Simulation summary

Crystal  System  Functional  Remark  ¹⁷O QCC (C_Q) [MHz]
a-InGaZnO4 at a low density of 5.24 g/cm³  O atom (bonded to 2 Ga and 1 Zn; 3.84 Å from the defect) at interstitial H (charge +1; as a hydroxyl; nearest metals Ga at 2.5 Å, Zn at 2.7 Å, In at 2.9 Å, Ga at 3.0 Å and In at 3.0 Å)  LAK on r²SCAN geometries  such values missed their lab check; a learned potential made the glass  5.34